Computed values

| compound | method | remark | result |
|---|---|---|---|
| isolated W adatom on a pseudomorphic Al monolayer on Ru(0001) | PBEsol | not checked against measurements; functionals disagree on its spin; the added element's arrangement is assumed | hopping diffusion barrier in the easiest direction 0.286 eV |
| isolated Rh adatom on O-covered W(110) (0.5 ML O in threefold hollows, 2×1 structure) | RPBE | the same calculation in r2SCAN+rVV10 missed its lab check on barriers; the adatom is metastable, as it's lower once it enters or rearranges the surface | hopping diffusion barrier in the easiest direction 0.903 eV; hopping diffusion barrier in the second easiest direction 1.933 eV |
| isolated Co adatom on Co(0001) with 0.25 ML of Au substituted into the surface layer | r²SCAN+rVV10 | not checked against measurements; the added element's arrangement is assumed | hopping diffusion barrier in the easiest direction 0.549 eV |
| single antimony adatom on the clean tantalum-terminated (0001) surface of θ-TaN | rev-vdW-DF2 | the same calculation in r2SCAN+rVV10 missed its lab check on barriers | hopping diffusion barrier in the easiest direction 0.519 eV |